r2SCAN meta-GGA gives interstitial C next to interstitial O in diamond cubic Si (Fd-3m) (charge +1, Cs symmetry, atom: the defect's O, with 3 Si as neighbours) an on-site force constant along the stiffest axis (all other atoms fixed) of 28.1 eV/Å², an on-site force constant along the intermediate principal axis (all other atoms fixed) of 12.0 eV/Å² and an on-site force constant along the softest direction (all other atoms fixed) of 4.38 eV/Å².